Computed values

With DFT (r2SCAN), we obtain for Ti$_{5}$Ge$_{2}$Bi (I4/mcm, no. 140) a field gradient Vzz (Ge) of 8.16 ×10²¹ V/m², a field gradient's asymmetry (Ge) of 0.28, a quadrupole coupling size (Ge) of 38.7 MHz, a highest NQR line (Ge) of 6.41 MHz, a field gradient Vzz (Bi) of 14.5 ×10²¹ V/m² and a field gradient's asymmetry (Bi) of 0.00.
With DFT (r2SCAN), we obtain for Ni$_{3}$Al$_{15}$Ge$_{4}$ (Im-3m, no. 229) a density of 3.94 g/cm³.
With r2SCAN+U, we obtain for KLiMn$_{2}$F$_{6}$ (R3, no. 146) an electron mass (in the ab plane) of 0.59 m_e and an electron mass (along c) of 0.56 m_e.
With DFT (r2SCAN), we obtain for ScIr$_{3}$Al$_{2}$ (P4/mmm, no. 123) a bulk modulus of 222 GPa.
With DFT (r2SCAN), we obtain for Co2B (I4/mcm) a colour CIELAB (L*) of 78, a colour CIELAB (a*) of 4, a colour CIELAB (b*) of 0.00 and a colour CIELAB (C*) of 4.
With DFT (r2SCAN), we obtain for CaZr$_{2}$Zn$_{6}$ (P6/mmm, no. 191) a plasma frequency of 3.58 eV, a rms Fermi velocity of 4.97 ×10⁵ m/s, a resistivity times mean free path of 19.6 ×10⁻¹⁶ Ω m², a lowest plasma frequency of 2.66 eV, a highest plasma frequency of 4.93 eV and a resistivity times mean free path along best axis of 10.6 ×10⁻¹⁶ Ω m².
Calculations on FrMgFeF$_{6}$ (Imma, no. 74) with r2SCAN+U shifted to the HSE06 gap yield an onset of direct absorption at 1 per μm of 5.58 eV, a computed onset above band gap of 0.42 eV, an onset of direct absorption at 10 per μm of 5.71 eV, a direct absorption at 589 nm of 0.00 per μm and an efficiency of an ideal solar cell 0.5 μm thick by direct absorption of 0.0 %.
Calculations on Au$_{4}$BrCl$_{3}$ (Cmm2, no. 35) with r2SCAN+rVV10 shifted to the HSE06 gap yield an onset of direct absorption at 1 per μm of 3.17 eV, a computed onset above band gap of 0.40 eV, an onset of direct absorption at 10 per μm of 3.77 eV, a direct absorption at 589 nm of 0.00 per μm and an efficiency of an ideal solar cell 0.5 μm thick by direct absorption of 3.9 %.
Calculations on La2Ni4Al3 (Cmce) with DFT (r2SCAN) yield a field gradient Vzz (La) of 10.2 ×10²¹ V/m², a field gradient's asymmetry (La) of 0.11, a quadrupole coupling size (La) of 50.8 MHz and a highest NQR line (La) of 10.9 MHz.
Calculations on Co2Fe3V(PO4)6 (P1) with r2SCAN+U yield a nearest neighbours (P–O) of 1.50 Å, a nearest neighbours (V–O) of 1.79 Å, a nearest neighbours (Fe–O) of 1.91 Å and a nearest neighbours (Co–O) of 2.12 Å.
With DFT (r2SCAN), we obtain for SrAlIO$_{6}$ (P-31c, no. 163) a formation energy of -1.96 eV/atom.
With DFT (r2SCAN), we obtain for Ca$_{2}$Sc$_{2}$Ge$_{2}$O (I4/mmm, no. 139) a states at the Fermi level of 0.097 per eV per atom.
Calculations on tin-119 Mössbauer spectra of Sr$_{2}$ZnSnO$_{5}$ (Cmc2$_{1}$, no. 36) with DFT (r2SCAN) yield an isomer shift against CaSnO3 or SnO2 (Sn) of 0.36 mm/s, a quadrupole splitting (Sn) of -0.95 mm/s, a field gradient Vzz (Sn) of 10.3 ×10²¹ V/m² and a field gradient's asymmetry (Sn) of 0.84.
With DFT (r2SCAN), we obtain for La$_{3}$Rh$_{2}$Sn$_{4}$ (C2/m, no. 12) a plasma frequency of 2.51 eV, a rms Fermi velocity of 3.26 ×10⁵ m/s, a resistivity times mean free path of 28.2 ×10⁻¹⁶ Ω m², a lowest plasma frequency of 1.79 eV, a highest plasma frequency of 2.84 eV and a resistivity times mean free path along best axis of 21.6 ×10⁻¹⁶ Ω m².
With r2SCAN+rVV10 shifted to the HSE06 gap, we obtain for BaZnSe2 (Pmc21) a computed onset above band gap of 0.07 eV, an onset of direct absorption at 10 per μm of 3.06 eV, a direct absorption at 589 nm of 1.8 per μm and an efficiency of an ideal solar cell 0.5 μm thick by direct absorption of 20.9 %.
With DFT (r2SCAN), we obtain for TiFeC (P-62m) a mean Bader basin volume (Ti) of 8.2 Å³, a mean Bader basin volume (Fe) of 10.1 Å³ and a mean Bader basin volume (C) of 10.4 Å³.
Calculations on SbO(PO4) (P212121) with DFT (r2SCAN) yield a distance to the next valence band of 0.00 eV.
With DFT (r2SCAN), we obtain for Sr$_{2}$Ni$_{2}$Zn$_{3}$ (C2/m, no. 12) a plasma frequency of 3.98 eV, a rms Fermi velocity of 4.91 ×10⁵ m/s, a resistivity times mean free path of 16.1 ×10⁻¹⁶ Ω m², a lowest plasma frequency of 2.98 eV, a highest plasma frequency of 4.48 eV and a resistivity times mean free path along best axis of 13.4 ×10⁻¹⁶ Ω m².
With r2SCAN+rVV10, we obtain for BaPbHgCl$_{6}$ (P-31c, no. 163) a field gradient Vzz (Ba) of 1.38 ×10²¹ V/m², a field gradient's asymmetry (Ba) of 0.00, a quadrupole coupling size (Ba) of 7.87 MHz, a highest NQR line (Ba) of 3.93 MHz, a field gradient Vzz (Pb) of 4.40 ×10²¹ V/m² and a field gradient's asymmetry (Pb) of 0.00.
Calculations on FeCo$_{3}$Pt (P2$_{1}$/m, no. 11) with DFT (r2SCAN) yield a site moments (Fe) of 3.09 μB and a site moments (Pt) of 0.37 μB.
Calculations on HfTi$_{3}$C$_{2}$Se$_{2}$ (P3m1, no. 156) with DFT (r2SCAN) yield a bulk modulus of 168 GPa.
Calculations on SrPd$_{8}$Cu$_{4}$ (I4/mmm, no. 139) with DFT (r2SCAN) yield an interband ε2 (3 eV) of 13 and an interband ε2 (5 eV) of 5.4.
With DFT (r2SCAN), we obtain for Mg2Ag9Al4 (P-3m1) a resistivity times mean free path along worst axis of 12.5 ×10⁻¹⁶ Ω m².
Calculations on Sr$_{3}$CaAu$_{2}$ (C2/m, no. 12) with DFT (r2SCAN) yield a mean Bader basin volume (Sr) of 34.6 Å³, a mean Bader basin volume (Ca) of 25.9 Å³ and a mean Bader basin volume (Au) of 47.5 Å³.
Calculations on Cd2I3Br (Pmm2) with r2SCAN+rVV10 yield an electron mass (along b) of 0.27 m_e, an electron mass (along a) of 0.28 m_e and an electron mass (along c) of 0.30 m_e.
Calculations on ZrNiRhPd (Pmmm, no. 47) with DFT (r2SCAN) yield a resistivity times mean free path along worst axis of 15.1 ×10⁻¹⁶ Ω m² and a spin polarisation of current of -13 %.
Calculations on CIPS (CuInP$_{2}$S$_{6}$) with r2SCAN+rVV10 shifted to the HSE06 gap yield a refractive index at long wavelengths of 2.54, an electronic permittivity of 6.43, a refractive index at 589 nm of 2.70, a birefringence at long wavelengths of 0.353, a birefringence at 589 nm of 0.433 and an onset of direct absorption at 1 per μm of 2.79 eV.
Calculations on Mg$_{4}$In$_{3}$Bi$_{2}$ (P-1, no. 2) with r2SCAN+rVV10 yield a states at Fermi level with spin-orbit coupling of 0.38 per eV per atom.
With DFT (r2SCAN), we obtain for K$_{5}$ClF$_{4}$ (R-3m, no. 166) a distance to the next valence band of 0.00 eV.
Calculations on Zr4Ta2In3N3 (C2/c) with DFT (r2SCAN) yield a formation energy of -1.00 eV/atom.
Calculations on TiMo$_{8}$ (I4/mmm, no. 139) with DFT (r2SCAN) yield a bulk modulus of 252 GPa.
Calculations on Ca$_{2}$MnTe$_{3}$ (Cmcm, no. 63) with r2SCAN+rVV10 yield an electron density of states mass of 0.60 m_e, an effective density of conduction states at 300 K of 1.2e+19 per cm³, a distance to the next conduction band of its spin of 0.24 eV, a hole mass of 2.9 m_e, a hole density of states mass of 4.7 m_e and an effective density of valence states at 300 K of 2.5e+20 per cm³.